orthorhombic VTe$_{5}$ (space group Cmcm, #63) by r2SCAN+rVV10 -> hyperbolic bandwidth 0.00 eV, CIELAB chroma 3, CIELAB L* 72, a* (+ red, − green) 2, CIE b* -1, solar-weighted absorptance of a planar surface 50 %
tetragonal Sc$_{2}$BiO (space group P4/nmm, #129) by r²SCAN -> hyperbolic bandwidth 0.25 eV, CIELAB chroma 3, CIELAB L* 68, a* (+ red, − green) -1, CIE b* -3, lowest principal plasma energy 0.93 eV
orthorhombic Ba$_{6}$PtCu (space group Amm2, #38) by r²SCAN -> hyperbolic bandwidth 0.00 eV, CIELAB chroma 17, CIELAB L* 78.3, a* (+ red, − green) -2, CIE b* 17, lowest principal plasma energy 1.57 eV
hexagonal ZrNi$_{2}$Zn$_{3}$ (space group P6/mmm, #191) by r2SCAN+rVV10 -> hyperbolic bandwidth 0.00 eV, CIELAB chroma 4, CIELAB L* 78, a* (+ red, − green) -1, CIE b* 4, lowest principal plasma energy 3.68 eV
In5Bi3 (space group I4/mcm) by r2SCAN+rVV10 -> hyperbolic bandwidth 0.00 eV, CIELAB chroma 1, CIELAB L* 93, a* (+ red, − green) 0.00, CIE b* 1, lowest principal plasma energy 3.79 eV
Mn3As (space group Cmcm) by r²SCAN -> hyperbolic bandwidth 0.00 eV, CIELAB chroma 5, CIELAB L* 74, a* (+ red, − green) -2, CIE b* 4, lowest principal plasma energy 0.61 eV
monoclinic Bi$_{3}$PTe$_{2}$ (space group C2/c, #15) by r2SCAN+rVV10 -> hyperbolic bandwidth 0.00 eV, CIELAB chroma 0.0, CIELAB L* 92, a* (+ red, − green) 0.00, CIE b* 0.0, lowest principal plasma energy 3.98 eV
orthorhombic TaW$_{3}$ (space group Immm, #71) by r2SCAN+rVV10 -> hyperbolic bandwidth 0.00 eV, CIELAB chroma 4, CIELAB L* 79, a* (+ red, − green) 2, CIE b* 3, lowest principal plasma energy 6.47 eV
TiNiSi-type LaPdSn by r²SCAN -> hyperbolic bandwidth 0.00 eV, CIELAB chroma 5, CIELAB L* 74, a* (+ red, − green) -4, CIE b* 3, lowest principal plasma energy 2.65 eV
rhombohedral Bi$_{3}$S$_{4}$ (space group R$\bar{3}$m, #166) by r²SCAN -> hyperbolic bandwidth 0.24 eV, CIELAB chroma 12, CIELAB L* 70, a* (+ red, − green) -3, CIE b* -12, lowest principal plasma energy 1.16 eV
cubic TiNb$_{3}$N$_{4}$ (space group Pm$\bar{3}$m, #221) by r²SCAN -> hyperbolic bandwidth 0.00 eV, CIELAB chroma 7, CIELAB L* 96, a* (+ red, − green) -2, CIE b* 7, lowest principal plasma energy 9.75 eV
tetragonal La$_{2}$Y$_{2}$O (space group P4/mmm, #123) by r2SCAN+rVV10 -> hyperbolic bandwidth 0.00 eV, CIELAB chroma 4, CIELAB L* 83, a* (+ red, − green) -2, CIE b* 4, lowest principal plasma energy 3.80 eV
rhombohedral Tb$_{2}$Fe$_{3}$Al (space group R$\bar{3}$m, #166) by r²SCAN -> hyperbolic bandwidth 0.00 eV, CIELAB chroma 1, CIELAB L* 80, a* (+ red, − green) -1, CIE b* 0.0, lowest principal plasma energy 1.77 eV
eta2-CuAl by r²SCAN -> hyperbolic bandwidth 0.00 eV, CIELAB chroma 7, CIELAB L* 78, a* (+ red, − green) -1, CIE b* -7, lowest principal plasma energy 5.89 eV
tetragonal La$_{2}$Ni$_{4}$CuSb$_{3}$ (space group P$\bar{4}$m2, #115) by r²SCAN -> hyperbolic bandwidth 0.00 eV, CIELAB chroma 5, CIELAB L* 73, a* (+ red, − green) -2, CIE b* 5, lowest principal plasma energy 1.88 eV
Hf$_{2}$InC MAX phase by r2SCAN+rVV10 -> hyperbolic bandwidth 0.00 eV, CIELAB chroma 1, CIELAB L* 75, a* (+ red, − green) 1, CIE b* 0.0, lowest principal plasma energy 2.07 eV